compound  space group  case  measured  theory  remark  result
tetragonal Y2O3  P-421c, #114  (001) facet, 8.8 Å film  Y2O3 (cubic, Ia-3): mean surface energy = 1.66 J/m² (surface enthalpy)  optB88-vdW  doubtful: it includes the strain energy of another functional's geometry  surface energy 1.5 J/m²
tetragonal CuGaI4  I-4, #82  -  -  DFT-PBE  -  calculated widest gap near the Fermi level 1.675 eV; calculated gap between filled and empty levels 1.675 eV